According to PBEsol, a (010)-oriented surface of W7Ti (Cmmm) (8.9 Å film) has a theoretical band gap of 0.00 eV.
At the r2SCAN level, a Zr-on-Hf substitution (4-fold site) in Hf3Ge2 (P4/mbm) (16.7% Zr) shows a unit cell dimension a of 7.131 Å, a lattice constant c of 3.694 Å, a ⟨d⟩ from the doped site to its 4 NNs of 2.802 Å and a ΔV_atom/V_atom of 0.708 %.
According to r2SCAN, Nb2YLaO8 (C2) has a theoretical maximum bandgap in the neighbourhood of the Fermi energy of 4.177 eV and a theoretical E_LUMO − E_HOMO of 4.177 eV.
According to PBEsol, a (010)-oriented surface of HgCdMgTe3 (Imm2) (4.6 Å film) has a valence band maximum below the vacuum level of 5.40 eV.